First-principles data

Calculations on ScMoCr4 (#216) with r2SCAN yield an energy of formation of 0.25 eV/atom.
Calculations on a neutral Hf vacancy in La2Hf3O9 (#197) (28-atom host supercell, chemical potentials taken from the elemental phases) with PBEsol yield a defect formation energy of 15.05 eV.
With r2SCAN+SOC, we obtain for a (010)-oriented B5PAs2Sb2 surface (#44) (t_film = 6.9 Å) (remark: doubtful: it includes the strain energy of another functional's geometry) a surface energy of 1.37 J/m2.
Calculations on neutral F in an interstitial position in Ba3ZrTi2O9 (#164) (supercell of 30 atoms) with TASK yield a net spin moment of the cell of 1 μB and a largest spin moment on one atom of 0.195 μB.
Calculations on V substituting for Cu in CuBC4N4 (P-43m) (1 in 4) with PBEsol+SOC yield a net spin moment of the cell of 4 μB, a largest spin moment on one atom of 2.461 μB and a largest orbital moment on one atom, in size of 0.090 μB.
Calculations on the (100) surface of AuAg2 (Immm) (5.7 Å film) with r2SCAN+SOC (remark: doubtful: it includes the strain energy of another functional's geometry) yield a surface energy of 1.11 J/m2.
With LDA, we obtain for Ni5SbGe2S8 (I-4m2) (far pair) (remark: doubtful: it includes the strain energy of another functional's geometry) an interaction energy of the pair (negative for attraction) of -0.117 eV.
Calculations on the (110) surface of NbPt2 (Immm) (4.6 Å film) with HSE06 yield a calculated band gap of 0.00 eV.
With HSE06+D3(BJ), we obtain for a neutral S vacancy (site 8 of 9) in Hf4ZrS9Te (#156) (supercell of 45 atoms) a density of states within about 0.4 eV of the Fermi level of 0.242 states/eV per atom.
With PBEsol+U, we obtain for Li6CoO4 (#137) a largest spin moment on one atom of 2.651 μB.
Calculations on a neutral N vacancy (next to 1 Al and 3 Ga) in Ga5AlN6 (C222) (24-atom cell, from the pure elements) with vdW-DF3-opt2 yield a defect formation energy of 4.04 eV.
With optB88-vdW, we obtain for Ge substituting for Al in B2 PdAl (Pm-3m) (1 in 16) a density of states within about 0.4 eV of the Fermi level of 0.341 states/eV per atom.
Calculations on a Hg substitutional on Tl in SrTl2O2 (#166) (sublattice concentration 1/14) with r2SCAN+rVV10 yield a net spin moment of the cell of 1 μB and a largest spin moment on one atom of 0.183 μB.
With r2SCAN, we obtain for Fr2LaAgBr6 (Fm-3m) a calculated widest gap near the Fermi level of 3.741 eV and a calculated gap between filled and empty levels of 3.741 eV.
Calculations on a Co substitutional on Pt (site 4 of 4) in ScFe2Pt9 (#123) (doped with 11.1% cobalt) with PBEsol+DMFT (remark: not the ground state) yield a largest lasting moment of a d shell in the paramagnet of 2.908 μB and a largest instantaneous moment of a d shell of 3.045 μB.
With r2SCAN, we obtain for a (001)-oriented TiNiAl2 surface (#63) (t_film = 12.5 Å) a density of states within about 0.2 eV of the Fermi level of 0.703 states/eV per atom.
With PBEsol, we obtain for iridium (#12) a density of states within about 0.4 eV of the Fermi level of 1.027 states/eV per atom.
With PBEsol, we obtain for CaYCu2Ge2 (#164) an elastic constant C33 of 65.31 GPa, an elastic constant C44 of 48.36 GPa, a Poisson's ratio (Hill average) of 0.262, a longitudinal speed of sound in a polycrystal of 4.674 km/s, a transverse speed of sound in a polycrystal of 2.654 km/s and an elastic Debye temperature of 329.1 K.
With HSE06, we obtain for a Re substitutional on Ga in zinc gallate spinel (doped with 25% rhenium) a calculated widest gap near the Fermi level of 2.322 eV, a calculated gap between filled and empty levels of 0.341 eV, a net spin moment of the cell of 2 μB and a largest spin moment on one atom of 1.846 μB.
With PBEsol, we obtain for zirconium dioxide (#137) (remark: doubtful: two programs disagree under PBEsol) a shear modulus (Hill average) of 76.92 GPa, a Young's modulus (Hill average) of 203.4 GPa, a Poisson's ratio (Hill average) of 0.322, a longitudinal speed of sound in a polycrystal of 6.907 km/s, a transverse speed of sound in a polycrystal of 3.538 km/s and an elastic Debye temperature of 529.0 K. Experimentally, it has a Young's modulus of 210 GPa (tetragonal, ceramic, approximate value, Y2O3-stabilised) and a Poisson's ratio of 0.31 (tetragonal, TZP ceramic). Experimentally, ZrO2 (baddeleyite, P21/c) has a shear modulus of 97 GPa. Experimentally, ZrO2 (phase not stated) has a longitudinal speed of sound of 7020 m/s (ceramic, sample density 5.70 g/cm3) and a transverse speed of sound of 3660 m/s, or 3.66 km/s (ceramic, sample density 5.70 g/cm3).
Calculations on a (100)-oriented K2CuNbSe4 surface (#70) (t_film = 4.3 Å) with HISS (remark: doubtful: a missing or small moment may come from starting with too little spin, or none) yield a calculated band gap of 0.00 eV.
With HSE06, we obtain for a (11-20)-oriented BaAu3Si surface (#160) (t_film = 16.9 Å) (remark: doubtful: the cells may differ in a second way, such as a distortion that only some of them made, so their differences needn't come from the stated change) a work function of 4.19 eV.
With HLE17, we obtain for neutral interstitial Ba in BaPdP (#187) (supercell of 24 atoms) (remark: doubtful) a density of states within about 0.4 eV of the Fermi level of 0.269 states/eV per atom.
Calculations on a (10-10)-oriented Ni5Al surface (#189) (t_film = 3.7 Å) with r2SCAN+rVV10 (remark: doubtful: it includes the strain energy of another functional's geometry) yield a surface energy of 2.75 J/m2.